First-principles data

| Compound | Symmetry | Method | Mean electron effective mass [m_e] |
|---|---|---|---|
| Sr<sub>2</sub>HfTiO<sub>6</sub> | Amm2 | DFT (PBEsol) | 2.17 |